Crystal & Space group & Method & Result \\
\hline
ZrPd8Ga2 & #12 & r2SCAN & average QTAIM charge of Zr 1.82 e; average QTAIM charge of Pd -0.39 e; average QTAIM charge of Ga 0.66 e \\
Co8Ni3 & #12 & r2SCAN & average QTAIM charge of Co 0.07 e; average QTAIM charge of Ni -0.19 e \\
Cs2Mg3SnAs4 & #8 & r2SCAN+rVV10 & average QTAIM charge of Cs 0.73 e; average QTAIM charge of Mg 1.58 e; average QTAIM charge of Sn 0.69 e; average QTAIM charge of As -1.73 e \\
RuSn2 & #140 & r2SCAN & average QTAIM charge of Ru -0.70 e; average QTAIM charge of Sn 0.35 e \\